| Crystal | Symmetry | Theory | Electronic density of states at the Fermi level N(EF) [per eV per atom] |
|---|---|---|---|
| CrMnGa | I4mm | DFT (r2SCAN) | 0.55 |
| sodium silver indium chloride NaAgInCl6 | P312, no. 149 | r2SCAN+rVV10 | 0.67 |
| Mn2AsP | Pmma, no. 51 | DFT (r2SCAN) | 0.42 |
| calcium platinum antimonide Ca2Pt6Sb | C2/m, no. 12 | DFT (r2SCAN) | 0.50 |
| yttrium ruthenium telluride Y5Ru2Te2 | Cmcm, no. 63 | r2SCAN+rVV10 | 0.35 |
| manganese iron silicide MnFeSi | P-62m, no. 189 | DFT (r2SCAN) | 0.52 |
| magnesium aluminum sulfide Mg6AlS8 | Fm-3m, no. 225 | DFT (r2SCAN) | 0.54 |
| yttrium nickel copper phosphide Y2Ni4CuP3 | P-4m2, no. 115 | DFT (r2SCAN) | 0.46 |
| lanthanum zinc oxide La5Zn2O2 | Ima2, no. 46 | r2SCAN+rVV10 | 0.54 |
| iron ruthenium iridium silicide FeRuIrSi | F-43m, no. 216 | DFT (r2SCAN) | 0.53 |
| Fe-Co compound Fe3Co5 | C2, no. 5 | DFT (r2SCAN) | 0.57 |
| vanadium silicide V3Si | I-42m, no. 121 | DFT (r2SCAN) | 0.52 |